Simulation summary

crystal  functional  nearest-neighbour N_ads–Ti_surf distance [Å]  adsorbate N–N bond length [Å]
N2 adsorbed on N/Ti-terminated TiN(100)  rev-vdW-DF2  2.17  1.11